DFT results

Q: What does PBEsol give for one W atom adsorbed on two Pd monolayers grown pseudomorphically on Cu(100) (remark: the same calculation in r2SCAN+rVV10 missed its lab check on metal adatoms; the adatom is metastable, as it's lower once it enters or rearranges the surface; the adatom is partly embedded, or the surface buckles under it; the added element's arrangement is assumed)?
A: The Eb of the adatom relative to the free atom (negative = bound) is -8.657 eV.

Q: What does r²SCAN+rVV10 give for a lone Au adatom on biaxially stretched single-layer WS2 (1.5% tensile strain) (remark: this method missed its lab check on metal adatoms)?
A: The Eb of the adatom relative to the free atom (negative = bound) is -0.968 eV.

Task: estimate the RPBE result for a single Ge adatom on Ni(111) (remark: not checked against measurements).
Answer: Eb of the adatom relative to the free atom (negative = bound) -4.085 eV

Q: What does RPBE give for a single Fe adatom on the Re(0001) surface (remark: the same calculation in r2SCAN+rVV10 missed its lab check on metal adatoms)?
A: The Eb of the adatom relative to the free atom (negative = bound) is -3.661 eV.

Task: estimate the PBEsol result for a single W adatom on Ru(0001) with Sb in a quarter of its top layer (remark: the same calculation in r2SCAN+rVV10 missed its lab check on metal adatoms; the adatom is metastable, as it's lower once it enters or rearranges the surface; the added element's arrangement is assumed).
Answer: Eb of the adatom relative to the free atom (negative = bound) -6.754 eV

Task: estimate the rev-vdW-DF2 result for a single Zn adatom on Si(111), with one F on each top Si atom (remark: the same calculation in r2SCAN+rVV10 missed its lab check on metal adatoms; an idealized termination).
Answer: Eb of the adatom relative to the free atom (negative = bound) -0.099 eV

Task: estimate the HSE06+D3(BJ)//r²SCAN+rVV10 result for an individual silver adatom on the surface of monolayer 1T-SnS2 (remark: the same calculation in r2SCAN+rVV10 missed its lab check on metal adatoms; the program warned about an electronic state; may depend on the cell and k-mesh).
Answer: Eb of the adatom relative to the free atom (negative = bound) -1.565 eV

Task: estimate the r²SCAN+rVV10 result for a single Zr adatom on bare ZrN(100) (remark: this method missed its lab check on metal adatoms; the program warned about an electronic state).
Answer: Eb of the adatom relative to the free atom (negative = bound) -3.917 eV

Task: estimate the PBEsol result for an individual Zn atom on an uncovered GaAs(110) substrate (remark: the same calculation in r2SCAN+rVV10 missed its lab check on metal adatoms).
Answer: Eb of the adatom relative to the free atom (negative = bound) -0.974 eV

Q: What does PBEsol give for an individual tungsten atom adsorbed on the (111) surface of rhodium under an equibiaxial compressive strain of 3% (remark: the same calculation in r2SCAN+rVV10 missed its lab check on metal adatoms)?
A: The Eb of the adatom relative to the free atom (negative = bound) is -6.901 eV.

Task: estimate the r²SCAN+rVV10 result for a single Ge adatom on Ge(100)-(2×1), with one H on each dimer atom (remark: not checked against measurements).
Answer: Eb of the adatom relative to the free atom (negative = bound) -2.675 eV

Q: What does r²SCAN+rVV10 give for a single Si adatom on monolayer MoTe2 (remark: not checked against measurements; functionals disagree on its spin)?
A: The Eb of the adatom relative to the free atom (negative = bound) is -1.396 eV.

Q: What does PBEsol give for a single Ga adatom on the Ta(110) surface (remark: the same calculation in r2SCAN+rVV10 missed its lab check on metal adatoms)?
A: The Eb of the adatom relative to the free atom (negative = bound) is -3.625 eV.

Q: What does RPBE give for a single Zn adatom on the Au(111) surface (remark: the same calculation in r2SCAN+rVV10 missed its lab check on metal adatoms)?
A: The Eb of the adatom relative to the free atom (negative = bound) is -0.619 eV.

Q: What does r²SCAN+rVV10 give for a single Y adatom on the Pt(100) surface (remark: this method missed its lab check on metal adatoms)?
A: The Eb of the adatom relative to the free atom (negative = bound) is -8.357 eV.

Task: estimate the HSE06+D3(BJ)//r²SCAN+rVV10 result for a single Hf adatom on monolayer h-BN (remark: the same calculation in r2SCAN+rVV10 missed its lab check on metal adatoms).
Answer: Eb of the adatom relative to the free atom (negative = bound) -0.656 eV